* Pd$_2$AgZn [P4/mmm]: SCAN ΔH$_f$ -0.4 eV per atom
* TlRbLi$_2$TeSe [Pm], 2/2 superlattice: MACE-MPA-0 (machine-learned potential) ΔH$_f$ -0.9 eV per atom
* RbScSeS [Pm], 1/1 superlattice: PBEsol ΔH$_f$ -1.7 eV per atom
* ordered Hf$_3$Sn$_{0.5}$Ge$_{0.5}$N [Amm2], 1/1 superlattice: r2SCAN ΔH$_f$ -1.1 eV per atom
* A15 V$_3$Pd: revTPSS (remark: doubtful: it includes the strain energy of another functional's geometry) ΔH$_f$ -0.1 eV per atom
* ordered SnZn$_{0.5}$Cd$_{0.5}$Te$_2$ [P3m1], 1/1 superlattice: rev-vdW-DF2 ΔH$_f$ -0.2 eV per atom
* Ba3SrCa4Sn2Si2 [P1], 2 + 2 superlattice: PBEsol ΔH$_f$ -0.6 eV per atom
* CaPb$_2$Te$_3$ [Immm]: PBEsol ΔH$_f$ -0.8 eV per atom